Ga-Zn-O in the amorphous phase (Ga:Zn at. ratio 1:5), O atom (bonded to 1 Ga and 3 Zn; to 1 Ga and 2 Zn without the defect; 3.70 Å from the defect) at an O vacancy holding one H (charge +1; as H on metal; the missing O was bonded to 1 Ga and 3 Zn; nearest metals Ga at 1.7 Å, Zn at 2.0 Å, Zn at 2.3 Å, Zn at 2.4 Å and Zn at 3.4 Å)
functional: r2SCAN
remark: not checked against measurements; a learned potential made the glass; without the cell's charged background, about 0.2 eV higher per unit of positive charge; with the core hole its sign may differ
ΔE_B(O 1s, initial state) with respect to the pristine-film O average: 0.08 eV
initial-state chemical shift of the O 1s XPS binding energy from the same atom's defect-free value: 0.30 eV

clean Si(111)-2×2 with adatoms, band of the umbrella of CH3 bonded to Si (one mode per cell) at the reacting site after the step SiH3CH3(g) → SiH2CH3* + H* (at an adatom and the nearest rest atom (bare Si and bare Si)), 1.5 nm² supercell
functional: rev-vdW-DF2
remark: not checked against measurements; the product may have lower forms
absolute IR intensity A per cell (E-field perpendicular to the surface): 1.3 km/mol

ferroelectric Pca2_1 Hf0.5Zr0.5O2(001) film sandwiched between W-terminated WN(0001) electrodes under short-circuit conditions, 8-cation-plane slab with ordered cations, WN in the NiAs structure epitaxially strained to the slab, atomically abrupt contacts, no domain walls, zero of polarization at cubic fluorite
functional: PBEsol with a finer k-mesh on r2SCAN+rVV10 geometries
remark: the same calculation in r2SCAN+rVV10 missed its lab check; the electrode is strained by up to 7.2%; sensitive to spin; includes any change in the interface's bonding
Φ_n(P away from electrode) − Φ_n(P toward electrode): -0.15 eV

In-Zn-O in the amorphous phase (In:Zn at. ratio 1:3), O atom (bonded to 4 Zn at 1.93 to 2.18 Å), quenched sample no. 5, free of defects
functional: HSE06 on r2SCAN geometries
remark: such values missed their lab check; a learned potential made the glass; the sign means little, as η is near 1
C_Q(¹⁷O): 2.84 MHz

zinc-blende ZnS, Al_i, minimum-energy geometry along the jump path
functional: r2SCAN
remark: a rival form or path lies close; not checked against measurements
lowest diagonal component of the elastic dipole tensor in its principal axes, for charge state +1 and a Fermi level at the valence band edge (positive if it swells the crystal): 6.8 eV
middle eigenvalue of the elastic dipole tensor, charge state +1, E_F at the valence band maximum (positive for lattice expansion): 11.6 eV
highest principal component of the elastic dipole tensor, P_max (charge state +1, Fermi level at the valence band maximum, positive for expansion of the host): 11.6 eV

cubic Mo (Im-3m), S randomly substituted for Mo, 3.0 defects per 100 lattice sites
functional: PBEsol
density ρ: 10.3 g/cm³
volume dilatation referred to a perfect lattice of as many sites (uncertain by no less than 0.5 percentage points): -0.7 %

Ge(110) surface with each topmost Ge atom bonded to one H atom, etch step (*Ge)(*GeH)Ge(OH)2 + H2O(g) + H2O(g) → (*GeH)Ge(OH)3 + *GeH + H2O(g) (H2O breaking the Ge-Ge back bond, with a second H2O as the proton's relay; once the site has reacted with 1 H2O), 1.36 nm² supercell
functional: r2SCAN+rVV10
Δμ per cell along the outward normal (final minus initial surface, any gaseous product removed): -0.11 e Å

non-crystalline Ru45Si30N25, melt-quench model
functional: r2SCAN on PBEsol geometries
remark: its elements have begun to separate, so it may depend on the cell's size; not fully relaxed; a learned potential made the glass
approx. PDOS_Ru(E_F)/ΣPDOS(E_F): 93 %
approx. PDOS_Si(E_F)/ΣPDOS(E_F): 3 %
approx. PDOS_N(E_F)/ΣPDOS(E_F): 5 %

orthorhombic Ni2Si (Pnma), vacancy-assisted Ti migration, Ni sublattice, paired with V_Ni, lattice parameters b < a < c
functional: r2SCAN
remark: not checked against measurements; activation energies built on it missed their lab check
migration energy along [010]: 1.70 eV
upper estimate of the hopping barrier for two-dimensional migration within the (100) plane: 1.93 eV
upper bound on the barrier to 3D long-range migration, E_m: 1.95 eV
highest transition-state energy among the impurity hops, referenced to the ground-state impurity–vacancy complex: 1.19 eV

alpha-quartz SiO2, Ge_Si–Na_i complex, charge 0, spin 1/2, about C1 symmetry, nucleus: O with 1 Si at 1.59 Å and 1 Ge at 1.82 Å, 1.82 Å from the atom with the most spin
functional: PBEsol on HSE06 geometries
remark: this charge is never the stable one; the sign means little, as η is near 1
quadrupolar coupling constant χ of oxygen-17: -4.27 MHz

Si-terminated NiSi2(111)/Ta-terminated TaN(0001) (WC type) coincidence interface with Cl on the Ni site, area per solute 0.88 nm², supercell with 7:12 surface cells, rotation angle 10.9°, in-plane strains in TaN of -1% and -1%
functional: PBEsol
remark: the same calculation in r2SCAN missed its lab check; an idealized interface, with no sites tried inside the TaN; the conductor would break within itself first
Rice-Wang ΔW_sep per solute, solute retained on the cleaved NiSi2 surface (< 0 embrittling): -2.33 eV

glassy ZnSnO3, reaction Zn-O + NH3 → Zn-NH2 + H-O of one molecule with one Zn-O bond, a single Zn–O bond of 1.92 Å picked for a low-lying TS, where the attacked Zn has 4 O neighbours and the leaving O has 2 Zn and 1 Sn, inclined at 123° and 125° to the bond, in the reacted structure
functional: r2SCAN+rVV10
remark: a learned potential made the glass; other bonds change too; the attacked bond doesn't fully break
q_Bader(attacked Zn): 1.29 e
Bader charge on the leaving O atom: -1.28 e
Bader charge of the nitrogen from the molecule: -1.44 e
transferred-H Bader charge: 0.59 e

(30-31)/[1-210] symmetric tilt GB in hcp Ru, elongated normal to the grain boundary at 0 K with transverse dimensions constrained, 60-site bicrystal of least width 2.7 Å, boundaries separated by 12 Å, 450 eV plane-wave cutoff, strain based on the clean bicrystal's length, positive values tensile
functional: r2SCAN
remark: a lower structure of the boundary may exist; the cell's two boundaries interact
normal stress at 0% strain: 0.1 GPa
normal stress at 3% strain: 12.9 GPa
normal stress at 6% strain: 21.0 GPa
normal stress at 9% strain: 24.6 GPa
normal stress at 12% strain: 28.3 GPa
normal stress at 13.5% strain: 30.1 GPa

amorphous multicomponent oxide with In, Ga and Zn cations in a mole ratio of 5:1:3, O atom (of a hydroxyl; neighbours Zn at 2.02 Å (which has 4 O), Zn at 2.03 Å (4 O), Zn at 2.08 Å (4 O); H at 0.997 Å; 1.0 Å from the defect) at interstitial H (charge +1; as a hydroxyl; nearest metals Zn at 2.3 Å, Zn at 2.4 Å, Zn at 2.6 Å, In at 2.8 Å and Zn at 3.0 Å)
functional: HSE06 ΔSCF on r2SCAN geometries
remark: a learned potential made the glass; without the cell's charged background, about 0.2 eV higher per unit of positive charge
ΔBE(O 1s) relative to the O mean in the defect-free film: 1.66 eV

cassiterite (SnO2), Cr_Sn, charge +2, spin 1, about C2v symmetry, nucleus: Sn with 6 O at 2.02 to 2.21 Å, 4.08 Å from the atom with the most spin, mean of 2 alike
functional: HSE06
remark: the isotropic part lacks core polarization
principal ¹¹⁹Sn hyperfine coupling constant of smallest magnitude: 54.1 MHz
A(¹¹⁹Sn) principal value (middle in magnitude): 56.9 MHz
largest-magnitude principal value of the ¹¹⁹Sn hyperfine tensor: 64.3 MHz

the reaction WCl5* → WCl4* + Cl* on Si-terminated tetragonal WSi2(112) precovered with 5.6 I per nm², 1.24 nm² cell
functional: RPBE//rev-vdW-DF2
remark: the surface itself rearranges; the layer rearranges into a higher form than its reference, and a lower one may exist; the layer has a lower arrangement that the search missed; may include a further rebuilding of the surface; the reactant is unbound in this method, so this means little; the top lies below the separated reactants or products
E_TS − E_IS, with the adsorbed reactant as initial state: -0.16 eV

4H-SiC(0001), with one H on each top Si atom, etch step (*C)3Si• + CHF3(g) → (*C)3SiF + CHF2(g) (the dangling bond taking F from CHF3), 0.98 nm² cell
functional: HSE06-D3(BJ)//r2SCAN+rVV10 with a CCSD(T) cluster correction
remark: not checked against measurements; on the hexagonally stacked one of this polytype's two terraces
E_ads of the reactant (negative if bound): -0.13 eV
overall reaction energy (isolated reactants to isolated products): -1.24 eV
reaction energy from separated reactants to adsorbed products: -1.38 eV
E_des of the gaseous product: 0.13 eV

V_N near the Si2N2O/Si(001) interface, distance to interface 1 = 1.4 Å, in a-Si2N2O, Si coordination number 3
functional: HSE06
remark: one site in one model; one charge is only metastable; includes a wider rearrangement of the stack; this method missed its lab check
E_t − E_v (+1/-1), Si: 1.31 eV
E_CBM(Si) − ε(+1/-1): -0.18 eV
(+1/-1) charge transition level above the a-Si2N2O VBM: 2.86 eV
energy from the +1/-1 transition level up to the amorphous Si2N2O CBM: 2.15 eV

GaN, Ca_Ga–S_N complex, charge +1, spin 1/2, about Cs symmetry, nucleus: N with 4 Ga at 1.92 to 1.96 Å, 2.86 Å from the atom with the most spin, mean of 2 alike
functional: DD-PBE0 on HSE06 geometries
¹⁴N Fermi contact hyperfine constant: 3.62 MHz
¹⁴N anisotropic hyperfine constant b (A∥ = a + 2b): 3.59 MHz
C_Q(¹⁴N): 0.23 MHz
Voronoi spin population of the atom: 0.064 electrons

bare β-Si3N4(10-10), surface Si atom (bonded to 3 N, and to O of the adsorbate; 0.3 Å above the adsorbate-free surface's top heavy atom) beside intact adsorbed EtOH, coverage 0.76 per nm²
functional: PBEsol ΔSCF on r2SCAN+rVV10 geometries
remark: its lab check passed, but had no case like this; a bond of the surface opens
binding energy E_b of the silicon 2p3/2 level with respect to the vacuum level of the surface without adsorbates (calibrated to one measured line): 108.24 eV
E_B(Si 2p3/2) − E_B(substrate Si 2p3/2): 0.97 eV

cubic WN (Pm-3m), Sn_W, chemical potentials bounded by the elemental phases or spontaneous vacancy formation, competing compounds not considered
functional: RPBE on r2SCAN geometries
remark: not checked against measurements
solution energy of Sn under W-rich conditions, relative to bulk Sn: 4.15 eV
solution energy of Sn under N-rich conditions, relative to bulk Sn: 3.68 eV

the reaction Rh(acac)3* → Rh(acac)2* + acac* on Rh(211) precovered with 11.2 B per nm², 1.78 nm² cell, acac: acetylacetonate
functional: RPBE//rev-vdW-DF2
remark: DFT didn't follow the whole path
transition-state energy relative to the gas-phase reactant: 2.56 eV

the reaction MoH2(cyclo[CCHCHCHCH])(Cp)* → MoH2(Cp)* + cyclo[CCHCHCHCH]* on Mo/Si-terminated tetragonal MoSi2(110)
functional: harmonic transition-state theory on rev-vdW-DF2
remark: this method missed its lab check on barriers
log10(k_rev/s⁻¹) at 300 °C, per site at unit coverages: 3.4

step in which adsorbed H2O and adsorbed I react to give adsorbed HI and adsorbed OH on Co/Si-terminated CoSi2(110)
functional: rev-vdW-DF2
remark: this method missed its lab check
E_a relative to separately adsorbed reactants: 0.59 eV